DFT results

When GeSi₂O₆ [C222, #21] (uniaxial [010] strain of +1%) is calculated with GGA-PBE, the electron band mass is 0.54 mₑ.

When RuO₄ (ruthenium tetroxide) [C2/c, #15] is calculated with DFT-LDA, the electron band mass is 2.90 mₑ.

We ran PBE+D3 on cubic cesium lead chloride [Pm3̄m, #221] and found that its electron band mass is 0.25 mₑ.

We ran GGA-PBEsol on barium zirconium tin oxide (Ba₂ZrSnO₆) [Fm3̄m, #225] and found that its electron band mass is 0.46 mₑ.

When lutetium aluminum sulfide (LuAlS₃) [C2/m, #12] is calculated with RPBE (remark: doubtful), the electron band mass is 0.58 mₑ.

When potassium lutetium titanium oxide (KLuTi₂O₆) [Amm2, #38] is calculated with GGA-PBEsol, the electron band mass is 1.82 mₑ.

When rhombohedral GST124 is calculated with rVV10 (remark: doubtful: the gap is so narrow that the bands may be inverted), the electron band mass is 0.11 mₑ.

When SnSi₄Ge₅ [I4̄m2, #119] (biaxially strained by +1.5% in the (001) plane) is calculated with GGA-PBE (remark: doubtful: the gap is so narrow that the bands may be inverted), the electron band mass is 0.17 mₑ.

We ran RPBE on cadmium zinc oxide (CdZn₂O₃) [Cm, #8] and found that its electron band mass is 0.09 mₑ.

When Cs₃As₅O₉ [P31m, #157] is calculated with r²SCAN, the electron band mass is 0.61 mₑ.

When a nanosheet of AgBP₂S₆ (in-plane εxx = εyy = +1.5%) is calculated with r2SCAN+rVV10, the electron band mass is 0.66 mₑ.

When HfGe₄SiN₈ [C2/m, #12] is calculated with GLLB-SC, the electron band mass is 0.20 mₑ.